Calculated properties

We ran r2SCAN meta-GGA on an O atom (bonded to 4 In; 2.66 Å from the defect) at an O vacancy (charge +2; the missing O was bonded to 4 In; nearest metals In at 2.3 Å, In at 2.5 Å, In at 2.5 Å, In at 2.6 Å and In at 3.1 Å) in In2O3 (amorphous) (remark: such values missed their lab check; a learned potential made the glass) and found that its C_Q(¹⁷O) is -3.16 MHz and its electric-field-gradient (EFG) asymmetry η is 0.22.

When Gd-substituted polar orthorhombic Hf0.5Zr0.5O2 with Gd on 6.25% of cation sites and 1.56% of the O sites vacant to compensate it (ε_xx = ε_yy = 0% referred to the polar phase's (001) plane, this phase's own lowest-energy orientation, one SQS realization, Hf15Zr15Gd2O63) is calculated with r2SCAN+rVV10, the Gd effective coordination number is 6.4, the average bond length l_av of Gd is 2.294 angstrom, the Hf effective coordination number is 6.7, the average bond length l_av of Hf is 2.131 angstrom, the Zr effective coordination number is 6.6 and the average bond length l_av of Zr is 2.142 angstrom.

We ran DD-PBE0 on HSE06 geometries on the point defect Va_N in β-trisilicon tetranitride (charge -2, spin 1/2, on the N site with 3 Si at a mean 1.74 Å, about Cs symmetry, nucleus: N with 3 Si at 1.73 to 1.74 Å, 3.4 Å from the atom with the most spin, mean of 2 alike) and found that its ¹⁴N isotropic hyperfine coupling constant is 2.77 MHz, its dipolar hyperfine coupling T of ¹⁴N (A∥ = A_iso + 2T) is 0.61 MHz, its ¹⁴N nuclear quadrupole coupling constant is -2.34 MHz and its N↑ − N↓ in the atom's Voronoi cell is 0.018 electrons.

We ran rev-vdW-DF2//r2SCAN+rVV10 on the reaction HF(g) → HF(surface, split or whole) on rearranged form of amorphous Al2O3 with F, after adsorbing 0.9 HF per nm² (1.11 nm² cell) (remark: not checked against measurements; a rebuilt layer, which a real surface needn't reach; one patch of a glass that a learned potential made) and found that its integral reaction energy at this coverage, averaged from zero coverage is -1.53 eV.

When a Zn atom (bonded to 5 O; 3.42 Å from the defect) at interstitial H (charge -1; as H on metal; nearest metals In at 1.9 Å, In at 2.0 Å, Zn at 3.3 Å, Zn at 3.3 Å and Ga at 3.3 Å) in InGaZnO4 (amorphous) is calculated with r2SCAN meta-GGA (remark: such values missed their lab check; a learned potential made the glass; usually not the lowest form at this charge), the ⁶⁷Zn C_Q is 20.2 MHz and the electric-field-gradient (EFG) asymmetry η is 0.55.

We ran optB88-vdW//rev-vdW-DF2 on the reaction Ru(CH2CHCHCH2)(PhEt)* → Ru(CH2CHCHCH)(PhEt)* + H* on Ru(0001) precovered with 7.5 NH per nm² (1.59 nm² cell, PhEt: ethylbenzene) (remark: the same calculation in rev-vdW-DF2 missed its lab check on clean surfaces' barriers) and found that its activation energy (E_a) relative to the adsorbed reactant state is 0.71 eV, its E_TS relative to the gas-phase reactant is -0.33 eV and its ΔΔE_TS (covered − clean, each vs. gas phase) is 2.27 eV.

When the gas-phase abstraction WH2Cp2 + NH2 → WHCp2 + NH3 is calculated with PBE0-D3(BJ)//ωB97X-D3(BJ) (remark: the same calculation in ωB97M-V missed its lab check on activation energies; strong spin-orbit coupling is left out), the Δ‡H at 298 K (doublet PES, referenced to separated reactants) is -13.5 kJ/mol.

We ran r2SCAN-D4/SMD//B3LYP-D4 on the wet chemical oxidation of the Ge-Si bond in SiGe (cluster model GeH2(SiH3)-SiH3) by aqueous H2O2 (extra explicit H2O: 3, etchant: 1 mol/L, reaction type: multistep oxidation) (remark: this method missed its lab check; ωB97M-V's barriers for Ge and SiGe are far above those from measured etch rates) and found that its Δ‡G at 25 °C (greatest increase from the reactants or any preceding local minimum) is 87.9 kJ/mol and its log10 k (Eyring, per bond, k in s⁻¹, 25 °C, 1 M etchant) is -2.6.

When the point defect Se_O in monoclinic hafnium(IV) oxide (3-fold Hf-coordinated O site, mean distance 2.08 Å, total magnetic moment 1 μB for q = +3 and 0 μB for q = +2) is calculated with HSE06 hybrid DFT (remark: it has rearranged away from the named sites; one charge is never the lowest (negative U)), the ε(3+/2+) − E_v is 1.24 eV and the E_c − ε(3+/2+) is 4.48 eV.

We ran ωB97X-D3(BJ) on an intermediate in the gas-phase ligand-exchange reaction NbF5 + BH3 → NbHF4 + BH2F (2S+1 = 1, both reactant-side and product-side bonds present) and found that its r(Nb–F) of the scissile bond is 2.09 angstrom, its Mayer bond order of the Nb–F bond broken in the reaction is 0.38, its r(B–H) of the scissile bond is 1.32 angstrom, its Mayer bond order of the B–H bond broken in the reaction is 0.53, its d(Nb–H) for the bond formed by the reaction is 1.94 angstrom and its Nb-H MBO (bond formed on reaction) is 0.43.

We ran harmonic transition-state theory on rev-vdW-DF2 on the reaction SiH3OC(CH3)(CHC(CH3)(O))* → acac* + SiH3* on Ni(111) (acac: acetylacetonate) (remark: this method missed its lab check on barriers; the path may rise further; it probably has a faster way to split; only an estimate, as no saddle converged) and found that its base-10 logarithm of the per-site reverse rate constant in s⁻¹ at 300 °C and unit coverages is -3.7 and its base-10 logarithm of the reactive sticking coefficient at 300 °C is -0.4.

When HF on a GaN(0001) slab with 75% as many F as top Ga atoms (molecular adsorbate, areal density 0.95 nm⁻²) is calculated with RPBE-D3//r2SCAN+rVV10 (remark: not checked against measurements; partly dissociated, with a bond stretched by over 18%; the slab has an unscreened polarization field; a bond of the surface opens), the E_ad (negative values indicate attraction to the surface) is -0.86 eV.

We ran PBE0-D3(BJ) on r2SCAN+rVV10 geometries on the reaction Si-OH + HCl → Si-Cl + H2O of one molecule with one Si-OH bond in amorphous Si36O75H6 cell representing SiO2 with one OH per six silicon atoms (single site chosen for a low-energy product: bond length 1.62 Å, Si under attack bound to 4 O, departing O bound to 1 H and 1 Si with a bond angle of 124°) (remark: barely checked against measurements; the glass is a bond-switching model; probably about 0.2 eV too low, to judge by coupled cluster on molecules) and found that its ΔE‡ (relative to the separated gas molecule and glass) is 0.85 eV and its reaction barrier measured from the molecule's most stable state beside the bond is 1.09 eV.

When the gas-phase dissociative electron attachment e⁻ + i-C3F7OCH3 → i-C3F7 + OCH3⁻ (parent molecule: heptafluoroisopropyl methyl ether) is calculated with r2SCAN-D4//ωB97X-D3(BJ) (remark: not checked against measurements), the thermodynamic energy threshold E_thr at 0 K is 2.17 eV.

We ran scalar-relativistic Hartree-Fock on a free pair of neutral nitrogen and aluminum atoms (spin-polarized (unrestricted), lowest state found) (remark: unlike r2SCAN's) and found that its net unpaired electron count at an internuclear distance of 0.125 Å is 2.

When gaseous SrI (name: strontium monoiodide) is calculated with CCSD(T)//ωB97X-D3(BJ) (remark: not checked against measurements; the neutral has a lower form), the vertical ionization potential is 5.58 eV, the adiabatic ionization potential is 5.63 eV and the adiabatic EA is 1.37 eV.